First-principles data

Sb-doped α-Ga<sub>2</sub>O<sub>3</sub> (R-3c) with 3.12% of the Ga sites substituted (1.3×10²¹ cm⁻³), periodic neutral impurities, r2SCAN lattice of the undoped host, spin-orbit coupling neglected; LAK on r²SCAN geometries (remark: not checked against measurements); doping-induced valence band edge shift (aligned at the host cores): -0.016 eV; spectral weight retained by the valence band edge: 95 %; projection of the VBM state onto Sb: 0.5 %